Computed values

We ran HSE06 ΔSCF on r2SCAN geometries on a Ga atom (neighbours O at 1.83, 1.89 and 1.96 Å; H at 1.57 Å; nearest metal Ga at 3.00 Å; 1.57 Å from the defect) at an O vacancy holding two H (charge +2; as one H on metal and a hydroxyl; the missing O was bonded to 1 Ga and 2 Zn; nearest metals Ga at 1.8 Å, Zn at 2.5 Å, Zn at 2.8 Å, In at 3.1 Å and Ga at 3.7 Å) in InGaZnO₄ in a low-density amorphous state at 4.75 g/cm³ (remark: not checked against measurements; a learned potential made the glass; without the cell's charged background, about 0.2 eV higher per unit of positive charge) and found that its Ga 2p core-level shift (CLS) from the mean Ga binding energy in the pristine film is 1.27 eV.